Computed values

We ran DFT (r2SCAN) on Ca₆GaAl₂ [Immm] and found that its formation energy per atom is -0.21 eV atom⁻¹.
When Mn₂(OH)₂BrCl [P3m1] is calculated with r2SCAN+U+rVV10, the formation energy per atom is -1.49 eV atom⁻¹.